DFT results

According to MN15-L, YSi2 in P6/mmm (+1.2% shear strain between [0001] and [1-100]) has a N(E) within ~0.2 eV of EF of 0.575 states/eV per atom and an avg. Fermi velocity vF of 7.066 10⁵ m/s. At the r2SCAN+rVV10 level, inverse Heusler NiFe2Si shows a N(E) within ~0.2 eV of EF of 0.434 states/eV per atom, an avg. Fermi velocity vF of 4.953 10⁵ m/s, a spin polarization ratio near the Fermi energy of -19.90 % and a maximum site-projected spin moment of 2.913 μ_B. At the AM05 level, Sc3S4 in I4/mmm shows a N(E) within ~0.2 eV of EF of 0.265 states/eV per atom. According to PBEsol, In2LiPd in Fm-3m has a N(E) within ~0.2 eV of EF of 0.261 states/eV per atom and an avg. Fermi velocity vF of 10.47 10⁵ m/s. At the HSE06 level, Cu2MgAu in P4/mmm (fixed AuAgCu2 cell) shows a N(E) within ~0.2 eV of EF of 0.267 states/eV per atom and an avg. Fermi velocity vF of 11.19 10⁵ m/s. According to LDA, Ca2Si3 in C2/m (remark: doubtful) has a N(E) within ~0.2 eV of EF of 0.395 states/eV per atom. At the LDA level, ordered HgBr0.5I0.5 in P42cm (fixed Au2BrI cell) shows a N(E) within ~0.2 eV of EF of 0.927 states/eV per atom. According to HSE06, TiRuCu in I4mm has a N(E) within ~0.2 eV of EF of 0.655 states/eV per atom and an avg. Fermi velocity vF of 3.251 10⁵ m/s. At the PBEsol level, Al5Si in P-62m shows a N(E) within ~0.2 eV of EF of 0.458 states/eV per atom, a ħω_p (directional average) of 11.62 eV, a Drude ħω_p (ab-plane component) of 11.54 eV, a direction-averaged resistivity scaling figure of merit (ρ0λ) of 5.282 10⁻¹⁶ Ω m² and a ρλ perpendicular to the c-axis of 5.370 10⁻¹⁶ Ω m². At the r2SCAN level, PtCaBN in P4/nmm shows a N(E) within ~0.2 eV of EF of 0.130 states/eV per atom, a Voigt–Reuss–Hill shear modulus of 73.43 GPa, an isotropic Young's modulus in the Voigt–Reuss–Hill (VRH) scheme of 189.5 GPa, an elastic modulus C11 of 216.9 GPa, an elastic modulus C12 of 124.2 GPa and an elastic modulus C13 of 101.1 GPa. According to r2SCAN, TiGeSi in C2/m has a N(E) within ~0.2 eV of EF of 0.476 states/eV per atom and a direction-averaged resistivity scaling figure of merit (ρ0λ) of 9.820 10⁻¹⁶ Ω m². At the PBEsol level, Al3Ga2N3P2 in R3m (5 GPa) shows a N(E) within ~0.2 eV of EF of 0.115 states/eV per atom. At the HSE06 level, TaTi2AlB in P4/mmm shows a N(E) within ~0.2 eV of EF of 0.426 states/eV per atom, a Voigt–Reuss–Hill shear modulus of 110.2 GPa, an isotropic Young's modulus in the Voigt–Reuss–Hill (VRH) scheme of 270.0 GPa, an elastic modulus C11 of 351.2 GPa, an elastic modulus C12 of 49.98 GPa and an elastic modulus C13 of 67.66 GPa. According to rVV10, ordered Nb2CSe0.5S0.5Te in Cm (+1.5% equibiaxial strain in (100), other strain components zero) has a N(E) within ~0.2 eV of EF of 0.213 states/eV per atom, a strain energy per atom of 6.727 meV per atom and an average in-plane stress (tensile positive) of 3.747 GPa. According to HSE06, Ga2Au2GdSr in P-3m1 has a N(E) within ~0.2 eV of EF of 0.428 states/eV per atom, a spin polarization ratio near the Fermi energy of -12.72 % and a maximum site-projected spin moment of 7.093 μ_B. According to r2SCAN, Pt5Ag2 in I4/mmm has a N(E) within ~0.2 eV of EF of 1.136 states/eV per atom. According to HISS+SOC, Au2LaSi2 in I4/mmm has a N(E) within ~0.2 eV of EF of 0.198 states/eV per atom. At the r2SCAN+SOC level, RuW2Ta in Pm shows a N(E) within ~0.2 eV of EF of 0.830 states/eV per atom and an avg. Fermi velocity vF of 3.917 10⁵ m/s. According to r2SCAN+D3(BJ), Y3MgO in Pmmm has a N(E) within ~0.2 eV of EF of 0.729 states/eV per atom. According to PBEsol, PtTi3N in Pmmm has a N(E) within ~0.2 eV of EF of 0.885 states/eV per atom. According to HSE06, CuNi in Amm2 (fixed RhCu cell) has a N(E) within ~0.2 eV of EF of 0.283 states/eV per atom, a spin polarization ratio near the Fermi energy of -11.89 % and a maximum site-projected spin moment of 1.020 μ_B. According to PBEsol, L10 PtV (+1% equibiaxial strain in (001)) has a N(E) within ~0.2 eV of EF of 0.727 states/eV per atom, an avg. Fermi velocity vF of 4.325 10⁵ m/s, a strain energy per atom of 4.838 meV per atom and an average in-plane stress (tensile positive) of 5.248 GPa. According to PBEsol, TaHfMo2P4 in Amm2 (on the lattice of TaNbMo2P4) has a N(E) within ~0.2 eV of EF of 0.289 states/eV per atom. At the r2SCAN level, GaIn2P2Sb in P3m1 shows a N(E) within ~0.2 eV of EF of 0.071 states/eV per atom, a Voigt–Reuss–Hill shear modulus of 29.13 GPa, an isotropic Young's modulus in the Voigt–Reuss–Hill (VRH) scheme of 75.08 GPa, an elastic modulus C11 of 96.75 GPa, an elastic modulus C12 of 41.35 GPa and an elastic modulus C13 of 33.53 GPa.